Relaxed structures from a DFT study of these cases:
- solid Gd(C13H32N3Si2)2(C6H16NSi) (C13H32N3Si2 has SMILES CC(C)N=C([N-]C(C)C)N([Si](C)(C)C)[Si](C)(C)C, C6H16NSi has SMILES CC(C)[N-][Si](C)(C)C); molecular crystal, hypothetical packing copied from the Ce analogue
- gaseous Gd(C13H32N3Si2)2(C6H16NSi) (C13H32N3Si2 has SMILES CC(C)N=C([N-]C(C)C)N([Si](C)(C)C)[Si](C)(C)C, C6H16NSi has SMILES CC(C)[N-][Si](C)(C)C); hypothetical packing copied from the Ce analogue

They can include metastable forms, forms that only their symmetry keeps from distorting, and reference structures, such as a clean host or a free molecule. Many lattices were held, and may come from another functional.

The crystal (Gd(C13H32N3Si2)2(C6H16NSi)), relaxed in rev-vdW-DF2 with the lattice free:
{"group": "P2_1/c", "cell": {"a": 16.167, "b": 15.458, "c": 18.556, "beta": 98.86}, "sites": [["C", "4e", 0.0154, 0.125, 0.3674], ["C", "4e", 0.0167, 0.663, 0.7437], ["C", "4e", 0.0584, 0.5074, 0.5918], ["C", "4e", 0.0625, 0.7383, 0.5434], ["C", "4e", 0.0649, 0.1165, 0.1793], ["C", "4e", 0.1021, 0.705, 0.7689], ["C", "4e", 0.1069, 0.0741, 0.1197], ["C", "4e", 0.1087, 0.5702, 0.0357], ["C", "4e", 0.1328, 0.6799, 0.8485], ["C", "4e", 0.1393, 0.1899, 0.5845], ["C", "4e", 0.1439, 0.5136, 0.2467], ["C", "4e", 0.1722, 0.2023, 0.9207], ["C", "4e", 0.1968, 0.7337, 0.6802], ["C", "4e", 0.2198, 0.0158, 0.9592], ["C", "4e", 0.2588, 0.081, 0.1203], ["C", "4e", 0.2591, 0.0603, 0.3374], ["C", "4e", 0.2743, 0.2411, 0.7072], ["C", "4e", 0.2797, 0.6442, 0.3077], ["C", "4e", 0.2962, 0.5338, 0.1735], ["C", "4e", 0.2972, 0.6986, 0.526], ["C", "4e", 0.3024, 0.7491, 0.5975], ["C", "4e", 0.3201, 0.1724, 0.561], ["C", "4e", 0.3221, 0.5561, 0.9659], ["C", "4e", 0.3552, 0.1514, 0.9436], ["C", "4e", 0.3949, 0.7365, 0.1287], ["C", "4e", 0.4119, 0.0738, 0.13], ["C", "4e", 0.4252, 0.6512, 0.8157], ["C", "4e", 0.4394, 0.6979, 0.8895], ["C", "4e", 0.4432, 0.0667, 0.4087], ["C", "4e", 0.4596, 0.0069, 0.0914], ["C", "4e", 0.4646, 0.1001, 0.2028], ["C", "4e", 0.4907, 0.1216, 0.7045], ["Gd", "4e", 0.2696, 0.5692, 0.711], ["H", "4e", 0.0002, 0.6352, 0.342], ["H", "4e", 0.0067, 0.0634, 0.3374], ["H", "4e", 0.008, 0.5072, 0.4277], ["H", "4e", 0.0082, 0.1798, 0.8131], ["H", "4e", 0.0088, 0.748, 0.4998], ["H", "4e", 0.022, 0.5919, 0.7473], ["H", "4e", 0.0293, 0.1836, 0.7215], ["H", "4e", 0.038, 0.1733, 0.3315], ["H", "4e", 0.0479, 0.6838, 0.5774], ["H", "4e", 0.0564, 0.5636, 0.9901], ["H", "4e", 0.0617, 0.555, 0.6364], ["H", "4e", 0.0636, 0.0708, 0.2247], ["H", "4e", 0.0655, 0.1146, 0.4143], ["H", "4e", 0.0855, 0.5375, 0.547], ["H", "4e", 0.0893, 0.7035, 0.8845], ["H", "4e", 0.0903, 0.2294, 0.6036], ["H", "4e", 0.0941, 0.7238, 0.2658], ["H", "4e", 0.0981, 0.5421, 0.278], ["H", "4e", 0.0989, 0.1746, 0.2018], ["H", "4e", 0.1059, 0.1201, 0.0738], ["H", "4e", 0.109, 0.0191, 0.6986], ["H", "4e", 0.1092, 0.192, 0.935], ["H", "4e", 0.1164, 0.5069, 0.0634], ["H", "4e", 0.1167, 0.7196, 0.5176], ["H", "4e", 0.1205, 0.1768, 0.526], ["H", "4e", 0.1365, 0.6088, 0.8541], ["H", "4e", 0.1414, 0.1273, 0.6135], ["H", "4e", 0.1515, 0.0087, 0.9557], ["H", "4e", 0.1658, 0.5837, 0.0123], ["H", "4e", 0.1695, 0.1852, 0.8625], ["H", "4e", 0.1784, 0.0372, 0.7808], ["H", "4e", 0.1865, 0.2282, 0.4257], ["H", "4e", 0.1955, 0.7063, 0.8679], ["H", "4e", 0.1992, 0.0243, 0.3279], ["H", "4e", 0.2273, 0.2241, 0.2333], ["H", "4e", 0.232, 0.6855, 0.5014], ["H", "4e", 0.2371, 0.5067, 0.4072], ["H", "4e", 0.2375, 0.6621, 0.3466], ["H", "4e", 0.2492, 0.1131, 0.3752], ["H", "4e", 0.25, 0.5274, 0.5025], ["H", "4e", 0.2639, 0.5071, 0.1217], ["H", "4e", 0.2679, 0.0921, 0.2858], ["H", "4e", 0.272, 0.6872, 0.086], ["H", "4e", 0.2757, 0.1734, 0.7263], ["H", "4e", 0.2758, 0.6084, 0.9532], ["H", "4e", 0.2942, 0.5058, 0.9968], ["H", "4e", 0.2978, 0.164, 0.5023], ["H", "4e", 0.3145, 0.7026, 0.2961], ["H", "4e", 0.3224, 0.0209, 0.708], ["H", "4e", 0.3255, 0.5971, 0.335], ["H", "4e", 0.3258, 0.1075, 0.5858], ["H", "4e", 0.3278, 0.7345, 0.4862], ["H", "4e", 0.3297, 0.636, 0.5361], ["H", "4e", 0.3358, 0.2301, 0.227], ["H", "4e", 0.3466, 0.1392, 0.8842], ["H", "4e", 0.3492, 0.5728, 0.1612], ["H", "4e", 0.3764, 0.5828, 0.0022], ["H", "4e", 0.3766, 0.2188, 0.9523], ["H", "4e", 0.3793, 0.7193, 0.9042], ["H", "4e", 0.3832, 0.2008, 0.5673], ["H", "4e", 0.4001, 0.7006, 0.7743], ["H", "4e", 0.4019, 0.132, 0.095], ["H", "4e", 0.4025, 0.7006, 0.1805], ["H", "4e", 0.4058, 0.1087, 0.9692], ["H", "4e", 0.4232, 0.5132, 0.539], ["H", "4e", 0.4271, 0.7004, 0.0899], ["H", "4e", 0.4271, 0.7007, 0.6392], ["H", "4e", 0.4306, 0.1108, 0.4525], ["H", "4e", 0.4352, 0.1538, 0.2286], ["H", "4e", 0.4467, 0.1763, 0.7033], ["H", "4e", 0.4573, 0.1061, 0.3627], ["H", "4e", 0.4619, 0.0718, 0.6661], ["H", "4e", 0.4697, 0.6545, 0.9329], ["H", "4e", 0.4709, 0.0453, 0.2411], ["H", "4e", 0.4723, 0.6212, 0.3053], ["H", "4e", 0.4728, 0.5516, 0.6254], ["H", "4e", 0.4797, 0.7448, 0.388], ["H", "4e", 0.48, 0.5333, 0.4192], ["H", "4e", 0.4992, 0.0936, 0.7597], ["H", "4e", 0.5, 0.5294, 0.0702], ["N", "4e", 0.1632, 0.6782, 0.7231], ["N", "4e", 0.1678, 0.6789, 0.1684], ["N", "4e", 0.193, 0.0505, 0.1482], ["N", "4e", 0.2522, 0.1527, 0.0707], ["N", "4e", 0.2605, 0.7016, 0.6492], ["N", "4e", 0.3312, 0.0388, 0.1416], ["N", "4e", 0.3641, 0.5806, 0.8121], ["Si", "4e", 0.0829, 0.6595, 0.0976], ["Si", "4e", 0.2212, 0.5955, 0.2221], ["Si", "4e", 0.2462, 0.2412, 0.6051], ["Si", "4e", 0.2521, 0.1314, 0.9766], ["Si", "4e", 0.3517, 0.5082, 0.8796]]}

A free molecule (32 C, 1 Gd, 80 H, 7 N and 5 Si atoms), relaxed in rev-vdW-DF2:
125
pbc="F F F"
H -4.213 0.495 1.116
H -5.282 -0.673 0.288
H -3.981 0.146 -0.614
H -3.07 -2.057 -1.385
H -4.358 -2.923 -0.507
H -2.638 -3.327 -0.221
H 1.591 -2.878 2.785
H 2.734 -1.894 3.742
H 2.662 -1.714 1.97
H 2.279 0.789 2.238
H 2.362 0.602 4.009
H 0.949 1.392 3.255
H 3.311 -1.111 -2.19
H 3.114 0.141 -3.431
H 4.716 -0.125 -2.693
H 3.882 1.338 0.668
H 3.828 -0.393 0.254
H 5.178 0.615 -0.328
H -2.482 1.84 0.129
H -2.833 3.557 -0.218
H -1.341 3.1 0.654
H -1.776 2.222 -3.576
H -3.064 3.081 -2.685
H -2.769 1.347 -2.389
H -3.608 -1.909 1.645
H 0.417 -0.964 3.94
H 3.594 1.919 -1.764
H -0.817 3.633 -1.723
H -4.938 -0.317 3.074
H -4.976 0.589 4.602
H -4.893 -1.185 4.625
H -2.439 -1.136 6.446
H -2.592 0.63 6.484
H -1.035 -0.113 6.045
H -1.103 1.743 3.6
H -2.759 2.317 3.906
H -2.345 1.577 2.341
H -4.218 -3.466 3.792
H -3.674 -3.053 5.44
H -3.357 -4.669 4.783
H -2.165 -4.312 1.685
H -1.064 -5.211 2.755
H -0.455 -3.838 1.804
H 0.571 -3.196 4.825
H -0.548 -4.361 5.562
H -0.619 -2.649 6.029
H 1.974 1.366 -4.564
H 1.151 2.435 -5.721
H 0.221 1.64 -4.434
H -0.86 4.497 -3.882
H 0.247 5.166 -5.098
H 0.24 5.828 -3.45
H 3.384 5.312 -3.562
H 3.146 4.604 -5.171
H 3.974 3.666 -3.904
H 4.491 3.391 -0.176
H 4.37 5.139 0.11
H 4.523 4.522 -1.55
H 0.476 4.103 1.163
H 2.126 4.202 1.822
H 1.53 2.667 1.148
H 2.01 6.463 -1.93
H 1.939 6.688 -0.173
H 0.504 6.103 -1.045
H -0.664 -4.797 -0.643
H 0.796 -5.534 0.076
H 0.665 -5.356 -1.691
H 2.851 -3.986 -1.84
H 3.029 -4.354 -0.1
H 3.117 -2.668 -0.675
H -0.761 -5.057 -3.537
H -1.582 -3.908 -4.612
H -2.052 -4.013 -2.897
H -1.755 -0.948 -3.14
H -0.956 -0.984 -4.717
H -0.167 -0.166 -3.365
H 2.273 -2.163 -4.289
H 1.167 -2.967 -5.436
H 2.017 -3.921 -4.201
H 0.938 -3.13 0.398
N -1.837 -1.417 3.223
N 1.539 3.192 -1.894
N -1.914 -0.96 0.832
N 0.095 -0.8 1.872
N 1.868 0.91 -1.105
N -0.26 1.635 -1.378
N 0.501 -2.499 -1.549
C -4.246 -0.302 0.358
C -3.342 -2.505 -0.414
C 2.054 -1.884 2.875
C 1.683 0.582 3.141
C 3.632 -0.103 -2.492
C 4.094 0.607 -0.128
C -2.03 2.804 -0.151
C -2.279 2.312 -2.601
C -3.281 -1.445 0.694
C 0.995 -0.781 3.016
C 3.296 0.919 -1.398
C -1.289 2.662 -1.485
C -4.537 -0.288 4.097
C -2.127 -0.209 5.94
C -2.166 1.522 3.424
C -3.404 -3.598 4.522
C -1.317 -4.206 2.379
C -0.461 -3.33 5.179
C 1.182 2.122 -4.664
C 0.153 4.899 -4.032
C 3.152 4.375 -4.092
C 4.064 4.325 -0.569
C 1.512 3.759 1.02
C 1.602 6.04 -0.999
C 0.429 -4.875 -0.728
C 2.611 -3.634 -0.824
C -1.195 -4.047 -3.589
C -0.771 -1.05 -3.632
C 1.516 -2.957 -4.389
C -1.222 -1.061 1.975
C 1.049 1.912 -1.468
Si -2.659 -0.139 4.135
Si -1.738 -3.081 3.816
Si 1.489 3.639 -3.607
Si 2.182 4.283 -0.652
C 1.09 -3.491 -0.65
Si 0.069 -2.691 -3.201
Gd 0.08 -0.582 -0.487

A free molecule (32 C, 1 Gd, 80 H, 7 N and 5 Si atoms), relaxed in rev-vdW-DF2:
125
pbc="F F F"
H -4.117 0.6 1.281
H -5.271 -0.499 0.475
H -3.973 0.283 -0.463
H -3.165 -1.939 -1.319
H -4.471 -2.762 -0.425
H -2.766 -3.257 -0.196
H 1.632 -2.946 2.737
H 2.79 -1.985 3.701
H 2.699 -1.768 1.934
H 0.999 1.31 3.33
H 2.283 0.751 2.238
H 2.448 0.507 3.999
H 3.35 -0.966 -2.418
H 3.161 0.457 -3.462
H 4.755 0.089 -2.75
H 3.888 1.002 0.784
H 3.768 -0.647 0.121
H 5.16 0.381 -0.301
H -2.381 2.07 0.266
H -2.684 3.749 -0.262
H -1.154 3.325 0.557
H -1.955 1.943 -3.484
H -3.156 2.91 -2.586
H -2.83 1.221 -2.118
H -3.605 -1.844 1.729
H 0.482 -1.053 3.948
H 3.628 1.96 -1.506
H -0.82 3.542 -1.934
H -4.88 -0.247 3.214
H -4.855 0.634 4.757
H -4.799 -1.141 4.748
H -2.308 -1.13 6.507
H -2.413 0.639 6.556
H -0.889 -0.143 6.07
H -1.013 1.778 3.735
H -2.696 2.329 3.905
H -2.157 1.56 2.392
H -4.198 -3.428 3.849
H -3.62 -3.052 5.494
H -3.344 -4.663 4.807
H -2.169 -4.248 1.677
H -1.1 -5.209 2.726
H -0.447 -3.828 1.815
H 0.61 -3.264 4.808
H -0.523 -4.41 5.554
H -0.545 -2.701 6.039
H 1.211 1.084 -4.263
H 1.257 2.185 -5.657
H -0.143 2.195 -4.56
H 0.013 5.178 -3.848
H 1.186 5.237 -5.188
H 1.603 5.954 -3.621
H 4.18 4.274 -3.571
H 3.718 3.639 -5.164
H 4.14 2.518 -3.851
H 4.343 4.486 -1.023
H 3.739 5.908 -0.137
H 3.526 5.81 -1.895
H 1.049 2.889 1.202
H 1.916 4.314 1.823
H 2.823 2.937 1.153
H 0.479 6.272 -1.563
H 0.829 6.472 0.167
H -0.443 5.347 -0.356
H -0.744 -4.687 -0.611
H 0.738 -5.449 0.037
H 0.493 -5.328 -1.723
H 2.685 -4.06 -2.085
H 3.003 -4.328 -0.348
H 3.082 -2.681 -1.034
H -0.669 -5.039 -3.709
H -1.617 -3.932 -4.723
H -2.027 -4.132 -3.001
H -2.029 -1.083 -3.223
H -1.171 -0.93 -4.766
H -0.533 -0.122 -3.331
H 1.036 -2.714 -5.567
H 1.989 -3.639 -4.387
H 2.088 -1.864 -4.405
H 0.99 -3.05 0.265
N -1.793 -1.412 3.271
N 1.551 3.151 -1.882
N -1.902 -0.943 0.883
N 0.129 -0.849 1.888
N 1.876 0.874 -1.078
N -0.254 1.605 -1.347
N 0.41 -2.458 -1.657
C -4.218 -0.176 0.508
C -3.434 -2.396 -0.351
C 2.1 -1.955 2.842
C 1.733 0.509 3.159
C 3.668 0.078 -2.563
C 4.075 0.387 -0.108
C -1.91 2.97 -0.159
C -2.365 2.15 -2.486
C -3.291 -1.368 0.779
C 1.047 -0.853 3.02
C 3.311 0.915 -1.325
C -1.279 2.627 -1.515
C -4.446 -0.241 4.224
C -1.986 -0.21 5.996
C -2.057 1.534 3.487
C -3.375 -3.587 4.563
C -1.322 -4.187 2.377
C -0.418 -3.377 5.18
C 0.951 2.098 -4.601
C 1.084 5.107 -4.097
C 3.631 3.466 -4.078
C 3.52 5.216 -0.968
C 1.915 3.546 1.032
C 0.555 5.734 -0.607
C 0.339 -4.806 -0.765
C 2.543 -3.639 -1.076
C -1.19 -4.069 -3.714
C -1.025 -1.047 -3.679
C 1.402 -2.717 -4.526
C -1.192 -1.067 2.014
C 1.058 1.875 -1.441
Si -2.566 -0.122 4.207
Si -1.711 -3.086 3.84
Si 1.807 3.439 -3.608
Si 1.865 4.38 -0.646
C 1.046 -3.443 -0.786
Si -0.042 -2.62 -3.308
Gd 0.07 -0.604 -0.474
